monoclinic Pd-Au-Ag compound PdAuAg<sub>4</sub> (100) [No. 12], film thickness 4.3 Å / HSE06 / calculated electronic band gap 0.00 eV